1. near-interface N_Si in the Si3N4/Si(001) system, 4.3 Å into the Si from interface 1: r2SCAN meta-GGA (remark: one site in one model; shallow levels aren't counted) stable charge with the Fermi level at the VBM of Si 1 e, stable charge with the Fermi level at the CBM of Si -1 e
2. near-interface N vacancy in Si2N2O/Si(001), 3.3 Å into the amorphous Si2N2O from interface 1, at a site bonded to 3 Si: r2SCAN meta-GGA (remark: one site in one model; shallow levels aren't counted) stable charge with the Fermi level at the VBM of Si 1 e, stable charge with the Fermi level at the CBM of Si 0.00 e